Relaxed structures from a DFT study of these cases:
- an S vacancy with added NH near the interface of amorphous HfO2 on monolayer WS2
- an S vacancy near the interface of amorphous HfO2 on monolayer WS2

They can include metastable forms and reference structures, such as a clean host or a free molecule. Learned potentials proposed many of the starting structures, and made any amorphous part.

A periodic cell (H9Hf46NO96S31W16), relaxed in r2SCAN+rVV10:
199
Lattice="12.6808 0 0 0 10.9819 0 0 0 19.6542" pbc="T T T"
S 4.575 1.387 1.381
S 7.74 1.369 1.514
S 6.151 4.122 1.531
S 9.359 4.107 1.532
S 12.536 4.114 1.546
S 1.441 6.869 1.547
S 7.743 6.872 1.52
S 10.944 6.852 1.515
S 3.015 9.64 1.542
S 9.358 9.631 1.535
S 12.543 9.62 1.522
S 1.433 1.372 1.55
S 10.947 1.383 1.559
S 3.013 4.123 1.572
S 4.568 6.894 1.574
S 6.171 9.639 1.553
W 12.529 0.448 3.111
W 3.091 0.518 3.083
W 6.087 0.523 3.071
W 9.332 0.469 3.09
W 4.594 3.113 3.08
W 1.431 3.2 3.125
W 7.75 3.206 3.075
W 10.941 3.216 3.117
W 3.016 5.955 3.132
W 6.168 5.958 3.1
W 9.335 5.952 3.075
W 12.533 5.951 3.1
W 1.435 8.704 3.101
W 4.593 8.723 3.117
W 7.756 8.703 3.087
W 10.954 8.692 3.067
N 4.596 1.381 4.14
S 7.706 1.384 4.647
S 6.157 4.089 4.649
S 7.759 6.874 4.649
S 10.915 6.862 4.624
S 9.354 9.594 4.612
S 12.53 9.589 4.644
S 1.459 1.356 4.661
S 10.906 1.368 4.673
S 3.056 4.08 4.687
S 9.327 4.129 4.653
S 12.527 4.135 4.677
S 1.431 6.874 4.683
S 4.607 6.882 4.676
S 3.026 9.668 4.67
S 6.171 9.672 4.668
H 8.975 10.148 6.696
H 5.135 1.255 6.885
H 11.242 7.29 6.952
H 9.07 3.437 7.175
O 2.514 1.942 7.345
H 6.295 5.462 7.332
O 11.876 10.616 7.336
O 12.074 2.563 7.403
O 12.077 7.423 7.422
O 9.121 10.792 7.401
O 6.717 6.308 7.544
O 5.706 1.074 7.647
Hf 10.733 1.179 7.556
O 3.659 6.572 7.628
O 1.605 4.72 7.653
O 5.358 3.827 7.842
O 1.768 9.575 7.884
O 8.957 2.859 7.953
O 4.202 9.887 7.975
Hf 3.621 4.689 8.298
Hf 2.698 0.295 8.356
Hf 1.054 2.856 8.404
O 11.006 4.946 8.375
O 7.548 8.948 8.502
Hf 12.51 9.179 8.457
Hf 0.102 5.771 8.606
Hf 6.776 2.692 8.654
Hf 3.239 8.133 8.657
Hf 6.01 10.2 8.752
O 1.31 7.414 9.118
O 7.461 0.677 9.293
O 0.92 1.045 9.308
Hf 7.189 6.98 9.284
O 9.133 6.455 9.448
Hf 9.062 10.067 9.444
O 10.424 0.725 9.464
O 5.279 8.02 9.55
O 10.657 8.844 9.461
O 2.952 3.212 9.625
O 7.476 4.499 9.568
Hf 9.613 4.426 9.659
O 0.576 4.227 9.968
O 3.689 5.565 10.166
O 3.08 0.194 10.315
O 5.933 2.555 10.445
O 0.449 9.647 10.369
O 12.137 6.537 10.459
O 11.089 3.201 10.641
O 5.692 10.585 10.667
O 3.05 8.289 10.781
O 8.406 8.541 10.887
O 8.498 2.661 10.957
Hf 10.178 7.354 11.005
O 6.489 6.223 11.142
Hf 1.096 0.51 11.25
Hf 0.869 7.88 11.215
Hf 10.249 1.575 11.341
Hf 4.611 6.966 11.332
O 8.817 10.94 11.344
Hf 7.012 1.051 11.413
O 10.223 5.344 11.444
Hf 2.893 4.019 11.467
Hf 6.806 4.156 11.579
Hf 12.164 4.682 11.697
Hf 4 10.187 11.832
O 1.482 5.49 11.979
O 1.741 2.305 12.108
O 11.982 0.744 12.215
O 11.626 8.256 12.166
O 4.849 4.261 12.286
O 5.22 8.627 12.486
O 2.055 10.262 12.516
Hf 8.231 9.303 12.796
O 4.558 0.66 12.974
O 6.836 2.441 13.019
O 8.157 4.684 13.046
O 9.261 7.4 13.027
O 1.504 7.906 13.072
O 3.744 6.568 13.171
O 7.074 10.867 13.171
O 9.769 1.716 13.315
O 12.28 3.582 13.406
O 9.929 9.839 13.548
O 2.749 4.048 13.692
O 12.172 6.154 13.676
Hf 1.769 6.093 14.033
Hf 11.039 7.95 14.109
Hf 11.141 0.378 14.178
Hf 1.308 2.609 14.178
O 5.997 5.98 14.213
Hf 8.504 3.032 14.307
Hf 8.032 6.296 14.421
Hf 5.022 7.791 14.357
O 7.171 8.328 14.421
Hf 1.586 9.468 14.42
Hf 5.862 0.898 14.456
Hf 4.614 4.498 14.471
O 12.227 9.609 14.58
O 1.7 0.562 14.69
O 3.537 9.115 14.861
O 4.749 2.513 15.127
Hf 11.539 4.789 15.211
O 9.973 6.174 15.163
O 12.417 1.772 15.375
O 0.919 4.577 15.356
O 1.339 7.551 15.412
O 7.487 1.788 15.531
O 10.155 3.279 15.486
O 7.779 4.539 15.525
O 3.402 5.833 15.506
O 5.683 10.298 15.664
O 10.144 0.556 15.841
O 9.907 8.718 15.904
O 2.241 2.613 16.134
O 11.959 6.575 16.427
O 5.222 7.806 16.385
O 7.834 6.935 16.497
O 5.268 4.513 16.599
Hf 7.06 8.894 16.634
Hf 1.261 0.739 16.747
O 1.622 9.688 16.67
Hf 3.877 9.526 16.879
Hf 11.196 2.102 17.075
Hf 4.215 2.483 17.108
Hf 10.142 7.123 17.145
O 11.801 4.105 17.189
O 8.055 10.534 17.162
O 3.325 0.549 17.311
Hf 1.206 4.002 17.33
Hf 0.802 7.748 17.286
O 12.046 0.133 17.423
Hf 7.187 5.075 17.358
Hf 10.232 10.194 17.396
Hf 7.728 1.559 17.513
Hf 3.784 6.007 17.478
O 3.042 7.928 17.822
O 5.787 1.589 17.902
O 1.601 5.943 17.874
O 0.52 2.227 18.035
O 11.57 8.474 17.968
O 7.835 3.438 18.137
O 3.231 4.019 18.065
O 9.726 1.267 18.222
O 5.627 9.451 18.16
O 9.139 5.673 18.259
O 8.907 8.524 18.274
O 5.654 6.069 18.527
H 5.819 10.292 18.602
H 9.508 4.913 18.726
H 5.801 6.746 19.199
H 8.784 8.367 19.218

A periodic cell (H9Hf46NO96S31W16, charge +1, net moment 1 μB), relaxed in r2SCAN+rVV10:
199
Lattice="12.6808 0 0 0 10.9819 0 0 0 19.6542" pbc="T T T"
S 4.492 1.394 1.353
S 1.34 1.39 1.534
S 7.669 1.39 1.503
S 6.08 4.136 1.51
S 9.28 4.128 1.522
S 12.443 4.132 1.532
S 1.35 6.878 1.534
S 7.668 6.884 1.508
S 10.859 6.873 1.504
S 2.931 9.639 1.525
S 6.085 9.638 1.536
S 12.458 9.639 1.51
S 9.271 9.651 1.529
S 10.86 1.402 1.554
S 2.917 4.133 1.551
S 4.485 6.888 1.55
W 6.014 0.525 3.046
W 2.994 0.522 3.062
W 9.247 0.49 3.083
W 12.447 0.469 3.098
W 4.51 3.136 3.054
W 1.339 3.215 3.11
W 7.673 3.225 3.063
W 10.856 3.235 3.108
W 2.927 5.958 3.111
W 6.09 5.965 3.079
W 9.257 5.97 3.066
W 12.443 5.966 3.088
W 1.354 8.712 3.083
W 4.508 8.717 3.097
W 7.667 8.715 3.073
W 10.869 8.71 3.058
N 4.507 1.394 4.059
S 1.372 1.374 4.643
S 7.62 1.404 4.631
S 6.078 4.106 4.623
S 9.247 4.149 4.645
S 7.675 6.886 4.633
S 10.835 6.883 4.62
S 9.267 9.609 4.599
S 12.45 9.607 4.629
S 2.944 9.666 4.644
S 6.08 9.674 4.644
S 10.828 1.388 4.661
S 2.963 4.091 4.661
S 12.44 4.154 4.668
S 1.346 6.884 4.663
S 4.523 6.879 4.657
H 8.976 10.139 6.694
H 11.19 7.33 7.048
H 4.953 1.377 7.115
H 9.039 3.44 7.184
O 2.511 1.96 7.275
O 11.888 10.625 7.312
O 12.082 2.559 7.369
H 6.301 5.446 7.38
O 12.076 7.446 7.417
O 9.129 10.8 7.38
Hf 10.74 1.178 7.558
O 1.617 4.729 7.637
O 6.716 6.307 7.551
O 3.661 6.581 7.617
O 5.376 3.839 7.803
O 1.829 9.661 7.936
O 4.246 9.793 7.888
O 5.251 1.125 8.004
O 8.939 2.853 7.955
Hf 3.629 4.697 8.287
Hf 2.873 0.365 8.352
Hf 1.067 2.844 8.37
O 11.013 4.947 8.365
O 7.55 8.949 8.488
Hf 12.565 9.21 8.45
Hf 0.109 5.776 8.597
Hf 6.743 2.698 8.705
Hf 3.243 8.142 8.658
Hf 5.974 10.137 8.828
O 1.3 7.447 9.086
O 7.418 0.676 9.237
O 1.009 1.056 9.295
Hf 7.202 6.989 9.29
O 9.135 6.446 9.435
O 10.671 8.852 9.441
Hf 9.069 10.063 9.425
O 10.436 0.72 9.457
O 2.974 3.202 9.597
Hf 9.619 4.418 9.65
O 7.466 4.487 9.578
O 5.296 8.056 9.573
O 0.59 4.225 9.947
O 3.703 5.562 10.151
O 3.141 0.171 10.326
O 0.45 9.659 10.374
O 5.925 2.566 10.491
O 12.156 6.534 10.452
O 11.096 3.197 10.625
O 5.736 10.563 10.736
O 3.054 8.271 10.786
O 8.503 2.651 10.944
O 8.416 8.538 10.869
Hf 10.193 7.356 10.987
O 6.498 6.232 11.141
Hf 1.124 0.508 11.229
Hf 0.877 7.887 11.209
Hf 10.265 1.571 11.334
Hf 4.609 6.954 11.344
O 8.817 10.941 11.316
Hf 7.031 1.062 11.428
O 10.236 5.344 11.426
Hf 2.902 4.008 11.451
Hf 6.814 4.171 11.599
Hf 12.179 4.677 11.68
Hf 4.014 10.179 11.873
O 1.5 5.481 11.967
O 1.765 2.303 12.098
O 12.004 0.751 12.202
O 11.633 8.256 12.153
O 4.854 4.286 12.284
O 5.235 8.611 12.494
O 2.062 10.261 12.515
Hf 8.237 9.303 12.784
O 4.568 0.661 13
O 6.846 2.453 13.031
O 8.181 4.687 13.05
O 9.269 7.402 13.014
O 1.506 7.903 13.066
O 3.75 6.571 13.18
O 7.109 10.884 13.188
O 9.779 1.716 13.304
O 12.298 3.582 13.394
O 9.938 9.843 13.53
O 2.764 4.044 13.684
O 12.185 6.155 13.667
Hf 1.779 6.089 14.023
Hf 11.049 7.952 14.093
Hf 11.155 0.378 14.165
Hf 1.325 2.605 14.169
O 6.012 5.972 14.213
Hf 8.524 3.036 14.31
Hf 8.048 6.3 14.42
Hf 5.033 7.781 14.362
O 7.184 8.331 14.418
Hf 1.596 9.465 14.416
Hf 5.883 0.904 14.466
Hf 4.623 4.494 14.472
O 12.236 9.608 14.572
O 1.717 0.56 14.69
O 3.554 9.12 14.851
O 4.771 2.519 15.139
Hf 11.556 4.792 15.2
O 9.988 6.18 15.155
O 0.933 4.576 15.348
O 12.434 1.772 15.369
O 1.362 7.548 15.408
O 7.506 1.799 15.541
O 10.175 3.28 15.482
O 7.801 4.544 15.532
O 3.415 5.826 15.509
O 5.7 10.304 15.67
O 10.163 0.558 15.834
O 9.918 8.724 15.897
O 2.261 2.614 16.131
O 11.977 6.574 16.421
O 5.238 7.81 16.389
O 7.847 6.944 16.497
O 5.281 4.517 16.617
Hf 7.078 8.907 16.62
Hf 1.277 0.739 16.742
O 1.636 9.687 16.666
Hf 3.89 9.526 16.872
Hf 11.215 2.105 17.066
Hf 4.23 2.48 17.116
Hf 10.159 7.125 17.133
O 11.818 4.107 17.185
O 8.072 10.542 17.176
O 3.339 0.548 17.317
Hf 1.222 4.003 17.321
Hf 0.818 7.745 17.277
O 12.062 0.138 17.427
Hf 7.194 5.085 17.355
Hf 10.249 10.195 17.383
Hf 7.745 1.572 17.516
Hf 3.798 6.005 17.477
O 3.06 7.931 17.828
O 5.802 1.581 17.918
O 1.616 5.942 17.881
O 0.54 2.231 18.036
O 11.589 8.474 17.965
O 3.246 4.016 18.077
O 9.741 1.286 18.221
O 7.826 3.451 18.162
O 5.646 9.464 18.16
O 9.159 5.677 18.257
O 8.933 8.525 18.274
O 5.669 6.108 18.538
H 5.835 10.336 18.54
H 9.536 4.89 18.67
H 5.834 6.907 19.054
H 8.815 8.352 19.213

A periodic cell (H9Hf46NO96S31W16, charge +1, net moment 1 μB), relaxed in r2SCAN+rVV10:
199
Lattice="12.6808 0 0 0 10.9819 0 0 0 19.6542" pbc="T T T"
S 4.545 1.371 1.365
S 1.394 1.366 1.544
S 7.72 1.366 1.509
S 6.131 4.113 1.521
S 9.332 4.104 1.526
S 12.499 4.109 1.538
S 1.406 6.855 1.546
S 7.718 6.861 1.518
S 10.913 6.851 1.51
S 2.985 9.615 1.539
S 6.139 9.614 1.547
S 9.325 9.625 1.537
S 12.513 9.614 1.521
S 10.915 1.377 1.558
S 2.972 4.111 1.564
S 4.537 6.865 1.566
W 12.499 0.446 3.107
W 3.049 0.498 3.074
W 6.069 0.502 3.058
W 9.301 0.467 3.087
W 4.564 3.112 3.067
W 1.392 3.193 3.12
W 7.726 3.2 3.069
W 10.91 3.211 3.112
W 2.979 5.935 3.126
W 6.143 5.941 3.091
W 9.31 5.946 3.071
W 12.495 5.943 3.096
W 1.407 8.689 3.097
W 4.563 8.694 3.111
W 7.721 8.692 3.084
W 10.922 8.687 3.068
N 4.561 1.37 4.071
S 7.679 1.38 4.636
S 6.134 4.08 4.635
S 9.301 4.125 4.65
S 7.731 6.862 4.642
S 10.886 6.858 4.625
S 9.321 9.589 4.61
S 12.501 9.585 4.641
S 1.423 1.351 4.652
S 10.879 1.366 4.667
S 3.015 4.067 4.674
S 12.491 4.13 4.674
S 1.396 6.86 4.676
S 4.578 6.855 4.671
S 2.998 9.643 4.657
S 6.136 9.651 4.657
H 8.993 10.153 6.712
H 5.076 1.299 6.975
H 11.159 7.268 7.08
H 9.1 3.44 7.196
O 2.527 1.923 7.327
O 11.883 10.607 7.326
O 12.1 2.557 7.372
H 6.31 5.453 7.369
O 12.05 7.413 7.425
O 9.136 10.813 7.401
O 6.733 6.309 7.54
Hf 10.756 1.178 7.588
O 1.625 4.721 7.642
O 3.671 6.576 7.619
O 5.711 1.081 7.672
O 5.374 3.828 7.837
O 1.772 9.569 7.866
O 8.979 2.849 7.961
O 4.207 9.89 7.965
Hf 3.64 4.695 8.31
Hf 2.692 0.285 8.361
Hf 1.073 2.857 8.392
O 11.012 4.943 8.368
O 7.559 8.956 8.497
Hf 12.512 9.171 8.459
Hf 0.112 5.765 8.607
Hf 6.792 2.692 8.67
Hf 3.246 8.135 8.652
Hf 6.009 10.195 8.77
O 1.314 7.416 9.103
O 7.472 0.674 9.298
O 0.923 1.05 9.303
Hf 7.204 6.987 9.286
O 9.146 6.459 9.446
O 10.45 0.715 9.483
O 5.291 8.035 9.545
O 10.662 8.844 9.457
Hf 9.066 10.071 9.453
O 2.959 3.213 9.616
O 7.489 4.503 9.569
Hf 9.625 4.428 9.665
O 0.577 4.222 9.953
O 3.708 5.563 10.169
O 3.084 0.191 10.317
O 0.458 9.649 10.362
O 5.941 2.56 10.453
O 12.15 6.537 10.458
O 11.098 3.2 10.643
O 5.698 10.592 10.679
O 3.055 8.287 10.773
O 8.413 8.543 10.886
O 8.507 2.663 10.957
Hf 10.19 7.356 11.007
O 6.496 6.228 11.139
Hf 0.879 7.883 11.213
Hf 1.099 0.513 11.25
Hf 4.62 6.977 11.332
Hf 7.021 1.055 11.422
Hf 10.258 1.579 11.354
O 10.236 5.346 11.445
O 8.827 10.943 11.351
Hf 2.912 4.012 11.472
Hf 6.817 4.162 11.585
Hf 12.178 4.68 11.697
Hf 4.004 10.196 11.843
O 1.498 5.479 11.973
O 1.752 2.306 12.106
O 11.992 0.746 12.225
O 11.638 8.26 12.165
O 4.862 4.257 12.294
O 5.222 8.631 12.489
O 2.056 10.264 12.515
Hf 8.243 9.307 12.798
O 4.563 0.671 12.979
O 6.848 2.445 13.025
O 9.271 7.404 13.027
O 8.169 4.688 13.05
O 1.515 7.904 13.068
O 3.756 6.566 13.168
O 7.081 10.868 13.175
O 9.779 1.718 13.324
O 12.29 3.58 13.407
O 9.94 9.841 13.554
O 2.762 4.045 13.694
O 12.184 6.152 13.669
Hf 1.782 6.091 14.028
Hf 11.052 7.95 14.109
Hf 11.152 0.377 14.186
Hf 1.32 2.608 14.18
O 6.008 5.979 14.218
Hf 8.516 3.037 14.312
Hf 8.042 6.3 14.422
Hf 5.028 7.788 14.357
O 7.178 8.332 14.42
Hf 1.596 9.468 14.419
Hf 5.872 0.905 14.457
Hf 4.626 4.495 14.473
O 12.238 9.607 14.589
O 1.71 0.563 14.694
O 3.55 9.123 14.859
O 4.763 2.517 15.138
Hf 11.551 4.791 15.207
O 9.982 6.176 15.162
O 12.43 1.773 15.383
O 0.93 4.579 15.355
O 1.362 7.551 15.409
O 7.497 1.794 15.535
O 10.166 3.282 15.494
O 7.791 4.544 15.533
O 3.416 5.834 15.505
O 5.697 10.309 15.671
O 10.155 0.561 15.851
O 9.911 8.725 15.91
O 2.255 2.615 16.139
O 11.971 6.589 16.41
O 5.234 7.814 16.386
O 7.843 6.944 16.5
O 5.277 4.516 16.617
Hf 7.074 8.907 16.622
O 1.633 9.689 16.671
Hf 1.271 0.74 16.751
Hf 3.888 9.529 16.877
Hf 11.208 2.109 17.079
Hf 4.227 2.483 17.116
Hf 10.153 7.125 17.141
O 11.813 4.115 17.192
O 8.066 10.541 17.185
O 3.335 0.551 17.322
Hf 1.218 4.006 17.328
Hf 0.813 7.751 17.278
O 12.057 0.138 17.437
Hf 7.191 5.085 17.358
Hf 10.243 10.196 17.398
Hf 7.742 1.571 17.512
Hf 3.794 6.009 17.475
O 3.058 7.932 17.832
O 5.8 1.587 17.919
O 1.609 5.947 17.879
O 0.533 2.234 18.044
O 11.585 8.472 17.975
O 3.242 4.021 18.078
O 9.735 1.285 18.234
O 7.827 3.45 18.159
O 5.642 9.462 18.164
O 9.152 5.677 18.264
O 8.926 8.523 18.282
O 5.665 6.106 18.537
H 5.835 10.33 18.55
H 9.527 4.891 18.679
H 5.828 6.901 19.06
H 8.804 8.345 19.221

A periodic cell (H9Hf46NO96S31W16, charge +2), relaxed in r2SCAN+rVV10:
199
Lattice="12.6808 0 0 0 10.9819 0 0 0 19.6542" pbc="T T T"
S 4.529 1.33 1.35
S 1.376 1.333 1.546
S 7.708 1.334 1.512
S 6.12 4.078 1.521
S 9.318 4.076 1.522
S 12.48 4.078 1.536
S 7.707 6.825 1.522
S 10.897 6.823 1.511
S 2.97 9.568 1.547
S 9.308 9.592 1.544
S 12.497 9.579 1.525
S 10.897 1.346 1.558
S 2.952 4.072 1.567
S 1.387 6.815 1.553
S 4.523 6.816 1.569
S 6.121 9.569 1.553
W 9.287 0.438 3.087
W 12.482 0.416 3.106
W 3.031 0.459 3.075
W 6.055 0.463 3.055
W 4.549 3.075 3.065
W 1.369 3.159 3.12
W 7.716 3.169 3.067
W 10.892 3.18 3.107
W 2.959 5.891 3.129
W 6.133 5.9 3.091
W 9.298 5.914 3.071
W 12.473 5.909 3.098
W 1.391 8.649 3.1
W 4.547 8.643 3.115
W 7.703 8.654 3.088
W 10.905 8.656 3.072
N 4.545 1.331 4.029
S 1.403 1.318 4.648
S 7.668 1.348 4.628
S 6.124 4.043 4.628
S 9.29 4.095 4.649
S 7.72 6.824 4.642
S 10.87 6.826 4.63
S 9.306 9.561 4.613
S 12.485 9.555 4.642
S 10.867 1.34 4.662
S 2.993 4.026 4.668
S 12.468 4.096 4.673
S 1.375 6.819 4.675
S 4.564 6.805 4.673
S 2.982 9.596 4.651
S 6.119 9.608 4.652
H 9.019 10.156 6.729
H 5.046 1.334 7.022
H 9.13 3.45 7.215
H 11.101 7.256 7.185
O 2.528 1.916 7.305
O 12.116 2.557 7.339
O 11.884 10.604 7.311
H 6.322 5.458 7.393
O 12.023 7.414 7.425
O 9.144 10.837 7.399
O 6.747 6.32 7.53
Hf 10.772 1.182 7.617
O 1.635 4.731 7.627
O 3.674 6.59 7.603
O 5.719 1.095 7.675
O 5.383 3.84 7.829
O 1.772 9.574 7.847
O 8.996 2.846 7.967
O 4.209 9.903 7.957
Hf 3.651 4.71 8.313
Hf 2.684 0.287 8.36
Hf 1.081 2.868 8.38
O 11.015 4.946 8.361
O 7.564 8.971 8.491
Hf 12.512 9.171 8.458
Hf 0.117 5.771 8.607
Hf 3.25 8.145 8.647
Hf 6.801 2.701 8.677
Hf 6.008 10.204 8.776
O 1.315 7.428 9.088
O 7.48 0.683 9.3
O 0.918 1.063 9.295
Hf 7.213 7.001 9.286
O 9.154 6.471 9.443
O 10.472 0.711 9.502
O 5.296 8.051 9.538
O 10.663 8.851 9.451
Hf 9.067 10.081 9.461
O 2.961 3.221 9.602
O 7.496 4.514 9.565
Hf 9.632 4.438 9.669
O 0.579 4.228 9.94
O 3.716 5.572 10.164
O 3.082 0.199 10.314
O 0.462 9.659 10.354
O 5.945 2.573 10.454
O 12.157 6.545 10.455
O 11.104 3.207 10.642
O 5.699 10.606 10.681
O 3.057 8.295 10.766
O 8.417 8.554 10.884
O 8.511 2.674 10.958
Hf 10.196 7.366 11.009
O 6.5 6.241 11.133
Hf 1.097 0.525 11.248
Hf 0.885 7.894 11.21
Hf 4.623 6.991 11.331
Hf 7.024 1.067 11.426
Hf 10.262 1.591 11.366
O 10.243 5.356 11.445
O 8.831 10.954 11.356
Hf 2.919 4.015 11.469
Hf 6.823 4.175 11.586
Hf 12.186 4.687 11.697
Hf 4.005 10.211 11.845
O 1.506 5.481 11.966
O 1.755 2.317 12.1
O 11.997 0.755 12.234
O 11.644 8.272 12.164
O 4.868 4.268 12.293
O 5.221 8.643 12.487
O 2.054 10.275 12.512
Hf 8.25 9.319 12.8
O 4.564 0.688 12.978
O 6.852 2.457 13.027
O 9.277 7.415 13.027
O 8.173 4.701 13.053
O 1.52 7.913 13.064
O 3.762 6.576 13.167
O 7.083 10.878 13.177
O 9.783 1.728 13.333
O 12.294 3.587 13.407
O 9.946 9.852 13.56
O 2.769 4.052 13.69
O 12.19 6.159 13.66
Hf 1.789 6.1 14.022
Hf 11.061 7.959 14.108
Hf 11.158 0.385 14.193
Hf 1.326 2.616 14.179
O 6.013 5.989 14.222
Hf 8.522 3.051 14.314
Hf 8.047 6.312 14.422
Hf 5.032 7.799 14.355
O 7.182 8.346 14.419
Hf 1.603 9.479 14.417
Hf 5.876 0.919 14.456
Hf 4.632 4.504 14.47
O 12.244 9.614 14.597
O 1.716 0.574 14.697
O 3.56 9.14 14.857
O 4.772 2.532 15.145
Hf 11.557 4.802 15.201
O 9.985 6.187 15.161
O 12.438 1.785 15.391
O 0.936 4.589 15.352
O 1.382 7.561 15.405
O 7.501 1.807 15.536
O 10.171 3.295 15.499
O 7.798 4.557 15.54
O 3.422 5.839 15.505
O 5.706 10.329 15.68
O 10.16 0.576 15.862
O 9.909 8.742 15.917
O 2.264 2.627 16.143
O 11.976 6.615 16.39
O 5.242 7.829 16.386
O 7.847 6.96 16.503
O 5.282 4.529 16.631
Hf 7.084 8.927 16.612
O 1.641 9.701 16.672
Hf 1.278 0.752 16.753
Hf 3.894 9.542 16.875
Hf 11.214 2.126 17.082
Hf 4.233 2.495 17.121
Hf 10.157 7.135 17.136
O 11.82 4.135 17.194
O 8.073 10.557 17.207
O 3.341 0.564 17.332
Hf 1.224 4.02 17.324
Hf 0.819 7.764 17.269
Hf 7.191 5.102 17.358
Hf 10.25 10.207 17.401
O 12.062 0.153 17.452
Hf 7.748 1.591 17.509
Hf 3.799 6.021 17.472
O 3.07 7.946 17.841
O 5.808 1.599 17.933
O 1.612 5.962 17.883
O 11.592 8.477 17.982
O 0.541 2.251 18.053
O 3.248 4.035 18.09
O 9.739 1.313 18.248
O 7.819 3.469 18.178
O 5.653 9.476 18.17
O 9.161 5.692 18.274
O 8.936 8.531 18.29
O 5.67 6.149 18.549
H 5.849 10.359 18.522
H 9.539 4.881 18.636
H 5.831 7.014 18.946
H 8.811 8.323 19.22
